DFT results

| compound | space group | theory | remark | result |
|---|---|---|---|---|
| NbSiC2 | R3m, rhombohedral | DFT-LDA | - | energy of formation 0.14 eV per atom |
| BaScTe3 (barium scandium telluride) | C2/m, monoclinic | PET-OMat-S (machine-learned potential) | doubtful: it relaxed to a cell whose proportions differ from the given one's by over 8% | bulk modulus 24 GPa |